monoclinic ordered Ga1.5In0.5O3 in Cm, at a pressure of 2.5 GPa
functional: HSE06@PBE
calculated band-gap energy: 3.4 eV
observed: Ga1.5In0.5O3 (alloy): band gap = 4.55 eV (film)